DFT results

1. Cd3MgS3Se (P3m1), -2.4% biaxial strain parallel to (0001): PBEsol (remark: without LO-TO splitting) ω_max(Γ) 330 cm^-1
2. Mo4W3Nb2 (P-3m1): HSE06 (remark: without LO-TO splitting) ω_max(Γ) 261 cm^-1
3. TiSi4C5 (R3m): r2SCAN (remark: without LO-TO splitting) ω_max(Γ) 903 cm^-1
4. RbNaMgO2 (C2/c), -1.5% biaxial strain in the (001) plane: r2SCAN (remark: without LO-TO splitting) ω_max(Γ) 589 cm^-1
5. RbH2I (Pmmn): r²SCAN+D3(BJ) (remark: without LO-TO splitting) ω_max(Γ) 4342 cm^-1
6. RhLaP (I41md), uniaxially strained by -2.4% along [110]: r2SCAN (remark: without LO-TO splitting) ω_max(Γ) 321 cm^-1
7. CdMgSTe (P3m1), uniaxially strained by +0.5% along [0001]: PET-OMat-S+D3(BJ) (machine-learned potential) (remark: without LO-TO splitting) ω_max(Γ) 353 cm^-1
8. zinc-blende cobalt mononitride, external pressure of 6 GPa: HSE06 (remark: without LO-TO splitting) ω_max(Γ) 695 cm^-1
9. MnWO4 (manganese tungstate) (P-1): MACE-MPA-0 (machine-learned potential) (remark: not the ground state; without LO-TO splitting) ω_max(Γ) 819 cm^-1 [experiment: MnWO4 (P2/c): highest zone-centre phonon 885 cm⁻¹ (Raman and IR spectroscopy)]
10. WFe2 (Fd-3m): SevenNet-l3i5 (machine-learned potential) (remark: without LO-TO splitting) ω_max(Γ) 343 cm^-1
11. MoHfGe4 (C2/m): PBEsol (remark: without LO-TO splitting) ω_max(Γ) 229 cm^-1
12. AlZn2Y (R-3m): PBEsol (remark: without LO-TO splitting) ω_max(Γ) 315 cm^-1
13. AgRh2Ca2 (Immm): PET-OMAD-S (machine-learned potential) (remark: without LO-TO splitting) ω_max(Γ) 235 cm^-1
14. Na6K3As2P (Immm), -1.5% biaxial strain parallel to (010): r2SCAN (remark: without LO-TO splitting) ω_max(Γ) 210 cm^-1
15. InSe (C2/m), -1.5% uniaxial strain along [001]: HSE06+D3 (remark: without LO-TO splitting) ω_max(Γ) 227 cm^-1 [experiment: unstrained InSe (γ (3R), R3m): highest zone-centre phonon 225 cm⁻¹ (single crystal, A1 nonpolar mode, Raman scattering)]
16. Pt2PbSrBa2O6 (Cm), +0.8% biaxial strain parallel to (010): SevenNet-l3i5 (machine-learned potential) (remark: without LO-TO splitting) ω_max(Γ) 575 cm^-1
17. HfZrIr2As2 (P-4m2): HSE06 (remark: without LO-TO splitting) ω_max(Γ) 250 cm^-1
18. Ti2CaSrO6 (Pmc21): PBEsol (remark: without LO-TO splitting) ω_max(Γ) 812 cm^-1
19. In4NP2As (R3m), external pressure of 6 GPa: PET-MAD-S 1.6 (machine-learned potential) (remark: without LO-TO splitting) ω_max(Γ) 550 cm^-1
20. SnCuNb2 (P4/mmm): SevenNet-l3i5 (machine-learned potential) (remark: without LO-TO splitting) ω_max(Γ) 223 cm^-1
21. BiInCdTe (R3m): PET-OMat-S (machine-learned potential) (remark: without LO-TO splitting) ω_max(Γ) 140 cm^-1
22. AlMg3B8 (P6/mmm): PBEsol (remark: without LO-TO splitting) ω_max(Γ) 871 cm^-1
23. Rb2Cd2SnTe4 (C2/m): PBEsol (remark: without LO-TO splitting) ω_max(Γ) 161 cm^-1
24. GeS2 (I-42d), +2.4% biaxial strain in the (110) plane, other dimensions held: MACE-MPA-0 (machine-learned potential) (remark: without LO-TO splitting) ω_max(Γ) 349 cm^-1